Q: What does r2SCAN meta-GGA give for an O atom (bonded to 2 In and 2 Zn; 2.80 Å from the defect) at an O vacancy holding one H (charge +1; as H on metal; the missing O was bonded to 2 In and 2 Zn; nearest metals Zn at 2.0 Å, Zn at 2.1 Å, In at 2.1 Å, In at 2.4 Å and Zn at 3.4 Å) in amorphous indium-zinc oxide (1:2 In:Zn) (remark: not checked against measurements; a learned potential made the glass; without the cell's charged background, about 0.2 eV higher per unit of positive charge; with the core hole its sign may differ)?
A: The O 1s binding energy shift without final-state effects, relative to the O average in the defect-free film is -0.35 eV and the initial-state O 1s core-level shift (CLS) from the same atom's binding energy in the pristine structure is 0.19 eV.

Q: What does r2SCAN meta-GGA give for an O atom (bonded to 3 In; 3.20 Å from the defect) at interstitial H (charge -1; as a hydroxyl; nearest metals Zn at 2.5 Å, Zn at 2.6 Å, In at 2.6 Å, In at 2.6 Å and In at 2.8 Å) in amorphous indium-zinc oxide (2:1 In:Zn) (remark: not checked against measurements; a learned potential made the glass; it may ionize in a larger cell; metals trap two of the electrons, and in HSE06 such forms are almost never as stable as charge +1; includes a lasting rearrangement of the glass; without the cell's charged background, about 0.2 eV higher per unit of positive charge; with the core hole its sign may differ)?
A: The O 1s binding energy shift without final-state effects, relative to the O average in the defect-free film is -0.34 eV and the initial-state O 1s core-level shift (CLS) from the same atom's binding energy in the pristine structure is -0.03 eV.

Q: What does r2SCAN meta-GGA give for an O atom (bonded to 1 In, 1 Ga and 2 Zn; 3.14 Å from the defect) at an O vacancy holding one H (charge -1; as H on metal; the missing O was bonded to 1 In, 2 Ga and 1 Zn; nearest metals Zn at 1.8 Å, In at 2.2 Å, Ga at 2.4 Å, Ga at 3.1 Å and Zn at 3.4 Å) in a-InGaZnO (In:Ga:Zn = 1:2:1) (remark: not checked against measurements; a learned potential made the glass; it may ionize in a larger cell; metals trap two of the electrons, and in HSE06 such forms are almost never as stable as charge +1; without the cell's charged background, about 0.2 eV higher per unit of positive charge; with the core hole its sign may differ)?
A: The O 1s binding energy shift without final-state effects, relative to the O average in the defect-free film is -0.28 eV and the initial-state O 1s core-level shift (CLS) from the same atom's binding energy in the pristine structure is 0.00 eV.

Task: estimate the r2SCAN meta-GGA result for an O atom (neighbours Ga at 1.84 Å (which has 4 O), Zn at 1.96 Å (4 O), In at 2.04 Å (4 O); 2.72 Å from the defect) at an O vacancy (charge +2; the missing O was bonded to 2 In and 1 Zn; nearest metals In at 2.3 Å, In at 2.6 Å, Zn at 2.8 Å, Ga at 2.9 Å and Ga at 3.4 Å) in amorphous In-Ga-Zn oxide (In:Ga:Zn = 3:2:1) (remark: not checked against measurements; a learned potential made the glass; without the cell's charged background, about 0.2 eV higher per unit of positive charge; with the core hole its sign may differ).
Answer: O 1s binding energy shift without final-state effects, relative to the O average in the defect-free film 0.05 eV and initial-state O 1s core-level shift (CLS) from the same atom's binding energy in the pristine structure 0.71 eV